First-principles data

formula	functional	remark	log10 of the thermal desorption rate constant k_des in s⁻¹ at 200 °C	log10 of the thermal desorption rate constant k_des in s⁻¹ at 300 °C	log10 of the thermal desorption rate constant k_des in s⁻¹ at 400 °C
surface-bound Al(N(CH3)2)2Cl on Al3Ta(110) with aluminum termination	detailed balance with unit sticking on rev-vdW-DF2	this method missed its lab check on binding energies	-12.4	-6.8	-2.8
CH2CCHCCH/Mo(110)	detailed balance with unit sticking on rev-vdW-DF2	this method missed its lab check on binding energies	-44.0	-32.8	-25.0
Al(CH3CH(CH2)CH3)F2 adsorbed on Al-terminated RuAl(100)	detailed balance with unit sticking on optB88-vdW//rev-vdW-DF2	the same calculation in rev-vdW-DF2 missed its lab check on binding energies	-9.6	-4.8	-1.4
atomic F adsorbed on Ni-terminated δ-Ni2Si(100) (axes b < a < c)	detailed balance with unit sticking on RPBE//rev-vdW-DF2	the same calculation in rev-vdW-DF2 missed its lab check on binding energies	-30.5	-22.7	-17.2
C2H2/Ru(10-15)	detailed balance with unit sticking on rev-vdW-DF2	this method missed its lab check on binding energies	-18.7	-12.5	-8.2
Al/Ir-terminated IrAl(110) with adsorbed AlHI2	detailed balance with unit sticking on optB88-vdW//rev-vdW-DF2	the same calculation in rev-vdW-DF2 missed its lab check on binding energies; a bond is so stretched that an adsorbate may be little more than its pieces; some starts fell apart, so it may be short-lived	-16.2	-10.4	-6.4
SiCl3OCH(CH3)2 adsorbed on Si/Ti-terminated Ti5Si3(0001)	detailed balance with unit sticking on optB88-vdW//rev-vdW-DF2	the same calculation in rev-vdW-DF2 missed its lab check on binding energies; the program warned about an electronic state; some starts fell apart, so it may be short-lived	-9.3	-4.6	-1.3
SiH3N(C(CH3)(NCH(CH3)2))(CH(CH3)2) on a CoSi(100) surface with Co and Si atoms in its terminating layer	detailed balance with unit sticking on r²SCAN+rVV10//rev-vdW-DF2	the same calculation in rev-vdW-DF2 missed its lab check on binding energies; some starts fell apart, so it may be short-lived; the slab's lower magnetic state isn't used	-9.7	-4.5	-0.9
CH3CH2CH2CH3 adsorbed on Si-terminated t-WSi2(112)	detailed balance with unit sticking on optB88-vdW//rev-vdW-DF2	the same calculation in rev-vdW-DF2 missed its lab check on binding energies	10.7	11.4	11.9
TaCl3(ads) on nitrogen-terminated ε-TaN(10-11)	detailed balance with unit sticking on RPBE//rev-vdW-DF2	the same calculation in rev-vdW-DF2 missed its lab check on binding energies; may be bound too weakly, as this method favours another spin	-26.1	-18.5	-13.3
Cl atom adsorbed on the Al/Sc-terminated (111) surface of Al3Sc	detailed balance with unit sticking on rev-vdW-DF2	this method missed its lab check on binding energies	-28.4	-21.0	-15.8
Si(CH3)3(N(C(CH3)(NCH3))(CH3)) adsorbed on Ir(111)	detailed balance with unit sticking on r²SCAN+rVV10//rev-vdW-DF2	the same calculation in rev-vdW-DF2 missed its lab check on binding energies	-3.4	1.0	4.2